First-principles data

[HSE06] wurtzite aluminum nitride (space group P6₃mc), Sr replacing Al, charge -1: on-site force constant of Sr (softest direction) = 16.4 eV/Å², on-site force constant of Sr (intermediate direction) = 17.7 eV/Å², on-site force constant of Sr (stiffest direction) = 17.7 eV/Å²
[r2SCAN] 3C-SiC (space group F-43m), Sr on C's site, charge +4 (remark: rough, as an atom is too loosely held to be harmonic): on-site force constant of Sr (in any direction) = 6.9 eV/Å²
[r2SCAN] alpha-Al2O3 (space group R-3c), Sr on Al's site, charge -1, Sr relaxed off the site: on-site force constant of Sr (softest direction) = 11.6 eV/Å², on-site force constant of Sr (intermediate direction) = 30.1 eV/Å², on-site force constant of Sr (stiffest direction) = 30.1 eV/Å²